compound, system, method, remark, NQCC C_Q for Ga-71 [MHz]
amorphous InGaZnO4 cooled from the melt at 270 K/ps, "Ga atom (bonded to 4 O; 3.44 Å from the defect) at interstitial H (charge +1; as a hydroxyl; nearest metals Zn at 2.6 Å, Zn at 2.6 Å, Zn at 2.7 Å, In at 2.9 Å and Ga at 3.1 Å)", HSE06 on r2SCAN geometries, such values missed their lab check; a learned potential made the glass, 31.1
amorphous Ga2O3, "Ga atom (bonded to 5 O; to 4 O without the defect; 3.35 Å from the defect) at an O vacancy (charge 0; the missing O was bonded to 3 Ga; nearest metals Ga at 1.2 Å, Ga at 1.9 Å, Ga at 2.5 Å, Ga at 3.3 Å and Ga at 3.4 Å)", HSE06 on r2SCAN geometries, such values missed their lab check; a learned potential made the glass; includes a lasting rearrangement of the glass, 8.6